Calculations on ordered LaAl0.5In0.5O3 [R-3] with r2SCAN meta-GGA yield a density of 6.876 g/cm³, a mean distance to the nearest neighbour of 2.035 Å, a lattice constant a of 5.648 Å, a lattice constant c of 13.52 Å, a mean distance from Al to its 6 nearest neighbours of 1.916 Å and a mean distance from In to its 6 nearest neighbours of 2.141 Å. Calculations on the calcium gallium silicide Ca2GaSi3 [Pmm2] with r2SCAN meta-GGA yield a density of 3.117 g/cm³, a mean distance to the nearest neighbour of 2.600 Å, a lattice constant a of 4.121 Å, a lattice constant b of 4.348 Å, a lattice constant c of 6.961 Å and a mean distance from the Ca site to its 12 nearest neighbours of 3.201 Å. Calculations on TaSi3C4 [P3m1] with r2SCAN meta-GGA yield a density of 5.756 g/cm³, a mean distance to the nearest neighbour of 1.919 Å, a lattice constant a of 3.137 Å, a lattice constant c of 10.61 Å and a mean distance from the Ta site to its 4 nearest neighbours of 2.069 Å. Calculations on the gallium niobium oxide GaNbO4 [I-4m2] with HSE06 hybrid DFT yield a density of 5.188 g/cm³, a mean distance to the nearest neighbour of 1.959 Å, a lattice constant a of 3.804 Å, a lattice constant c of 10.03 Å and a mean distance from the Ga site to its 6 nearest neighbours of 2.007 Å. Calculations on SrAu [R-3m] with r2SCAN meta-GGA yield a density of 6.527 g/cm³, a mean distance to the nearest neighbour of 3.011 Å, a lattice constant a of 4.735 Å, a lattice constant c of 22.37 Å and a mean distance from the Au site to its 3 nearest neighbours of 2.735 Å. With r2SCAN meta-GGA, we obtain for the hafnium tantalum vanadium carbide HfTa2V3C3 [P3m1] a density of 10.60 g/cm³, a mean distance to the nearest neighbour of 2.103 Å, a lattice constant a of 3.032 Å, a lattice constant c of 14.35 Å and a mean distance from the Hf site to its 3 nearest neighbours of 2.255 Å. Calculations on the indium vanadium oxide InVO4 [Pnc2] with r2SCAN meta-GGA yield a density of 5.583 g/cm³, a mean distance to the nearest neighbour of 1.811 Å, a lattice constant a of 4.983 Å, a lattice constant b of 4.665 Å, a lattice constant c of 5.878 Å and a shortest distance from In to another atom of 2.134 Å. In the lab, InVO4 (phase not stated) shows a density of 4.61 g/cm³ (crystalline phase). With r2SCAN meta-GGA, we obtain for GaCuC4PN3 [R3m] a density of 1.956 g/cm³, a mean distance to the nearest neighbour of 1.385 Å, a lattice constant a of 8.168 Å, a lattice constant c of 11.21 Å, a mean distance from N to its nearest neighbour of 1.153 Å and a mean distance from P to its nearest neighbour of 1.543 Å. With r2SCAN meta-GGA, we obtain for Mg2CaBN3 [P63/mmc] a density of 2.342 g/cm³, a mean distance to the nearest neighbour of 1.759 Å, a lattice constant a of 3.841 Å, a lattice constant c of 15.70 Å and a mean distance from the Ca site to its 3 nearest neighbours of 2.218 Å. Calculations on PbLi2GeSe2S2 [Fmm2] with HSE06 hybrid DFT yield a density of 4.799 g/cm³, a mean distance to the nearest neighbour of 2.432 Å, a lattice constant a of 9.315 Å, a lattice constant b of 9.573 Å, a lattice constant c of 8.005 Å and a mean distance from Se to its 3 nearest neighbours of 2.482 Å. With r2SCAN meta-GGA, we obtain for intermetallic HfNbIr4Zn2 [P4/mmm] a density of 16.02 g/cm³, a mean distance to the nearest neighbour of 2.702 Å, a lattice constant a of 4.166 Å, a lattice constant c of 6.994 Å and a mean distance from the Nb site to its 8 nearest neighbours of 2.685 Å. Calculations on LaSrPS [R3m] with HSE06 hybrid DFT yield a density of 4.311 g/cm³, a mean distance to the nearest neighbour of 2.993 Å, a lattice constant a of 4.288 Å, a lattice constant c of 21.01 Å and a mean distance from the P site to its 6 nearest neighbours of 3.005 Å.